Computed values

With PET-OMat-S (machine-learned potential), we obtain for Ba2Mg4Te5S [C2] a highest zone-center phonon frequency of the computed cell of 263.6 cm-1 and a formation energy referenced to the Immm phases of BaMg2S3 and BaMg2Te3 of 14.13 meV/atom. Calculations on Ba2SiTe4 [Ama2] with r²SCAN (remark: doubtful) yield a hole conductivity effective mass (directional harmonic mean) of 1.396 m₀. Calculations on NbPd5Ag2 [Fmmm] with HSE yield an average volume per atom of 15.7 Å^3/atom. With PET-OMat-S (machine-learned potential), we obtain for a neutral Ge self-interstitial in Ge7Si [Pm] (64-atom supercell, Ge-rich conditions) a formation energy E_f of 2.50 eV. With r²SCAN, we obtain for Mo substituting for Cd in zinc-blende CdTe [F-43m] (1 in 16) (remark: doubtful: a missing or small moment may come from starting with too little spin, or none) a calculated widest band gap in the vicinity of the Fermi level of 1.135 eV and a calculated HOMO-LUMO energy gap ΔEHL of 0.203 eV. As measured, undoped CdTe (sphalerite, F-43m) has a band gap of 1.5 eV (at Γ). Calculations on the CoNi2Cu (100) surface [I4/mmm] (film thickness 7.0 Å) with GGA-PBEsol yield a workfunction of 4.89 eV. With rVV10, we obtain for N substituting for O in MoOCl3 [C2] (1 in 6) a substitutional energy of 2.74 eV. Calculations on Ta2NbAl2 [P4/mbm] with PET-MAD-S 1.6 (machine-learned potential) yield a lowest optical-branch frequency at the BZ center (negative for an imaginary mode) of 82.92 cm-1. Calculations on a neutral Se vacancy defect in Y8CSe3S4 [R-3m] (32-atom supercell, elemental reference states) with GGA-PBEsol yield a formation energy E_f of 3.80 eV. Calculations on K5NaP2 [P3m1] with SevenNet-0 (machine-learned potential) yield an average volume per atom of 34.2 Å^3/atom. Calculations on the CrIr5 (010) surface [Cmmm] (film thickness 22.7 Å) with GGA-PBEsol yield a surface formation energy of 3.12 J/m². With vdW-DF, we obtain for a Ti atom occupying an Y lattice site (9-fold site) in Y2I3 [C2/m] (1-in-12 replacement) a calculated widest band gap in the vicinity of the Fermi level of 0.582 eV and a calculated HOMO-LUMO energy gap ΔEHL of 0.582 eV. Calculations on the MgSc2Zn (110) surface [Fm-3m] (film thickness 4.8 Å) with BLYP (remark: doubtful: it includes the strain energy of another functional's geometry) yield a surface formation energy of 0.88 J/m². With r²SCAN, we obtain for cubic Laves phase TaCr2 a lattice parameter along the a axis of 6.894 angstrom. As measured, it has a = 6.985 Å (C15). Calculations on NiTeO4 [Imma] with HSE (remark: not the ground state) yield a ΔHf of -0.99 eV atom⁻¹. Calculations on the (100) surface of TaZn8 [I4/mmm] (8.2 Å film) with HISS yield a mean density of states in a window of roughly ±0.2 eV centred on EF of 0.352 states/eV per atom. Calculations on the Sc2Fe2CSn2 (010) surface [C2/m] (film thickness 6.7 Å) with r2SCAN+rVV10 yield a surface formation energy of 1.71 J/m². With PET-OMat-S (machine-learned potential), we obtain for V4Cr5 [I4/mmm] a lowest optical-branch frequency at the BZ center (negative for an imaginary mode) of 164.3 cm-1. With MS-B86bl, we obtain for the MoNi2Al (110) surface [P4/mmm] (film thickness 5.7 Å) a mean density of states in a window of roughly ±0.2 eV centred on EF of 0.768 states/eV per atom. Calculations on a neutral H interstitial in ZrRhAs [P31m] (27-atom cell, from the pure elements) with r2SCAN+SOC (remark: doubtful: it includes the strain energy of another functional's geometry) yield a formation energy E_f of 0.62 eV. Calculations on Cu substituting for Ni (site 1 of 4) in Co2PtNi9 [P4/mmm] (11.1% Cu) with DFT-LDA yield a mean density of states in a window of roughly ±0.4 eV centred on EF of 1.412 states/eV per atom, a spin polarization around the Fermi energy of -57.67 %, a net μ_spin per cell of 8.352 Bohr magnetons and a maximum local spin moment of 1.683 Bohr magnetons. Calculations on a neutral Ni-on-Hf antisite (15-fold site) in Hf5IrNi2 [Fmmm] (32-atom cell) with SG4 yield a mean density of states in a window of roughly ±0.4 eV centred on EF of 0.956 states/eV per atom. Calculations on Hf substituting for Ir in Ca5Ir3O12 [P-62m] (1 in 6) with GGA-PBEsol (remark: doubtful: two programs disagree under PBEsol) yield a substitutional energy of -7.40 eV. With HSE, we obtain for the (10-11) surface of Pt6Ga8Ge [R-3] (11.8 Å film) (remark: doubtful: it includes the strain energy of another functional's geometry) a surface formation energy of 1.37 J/m².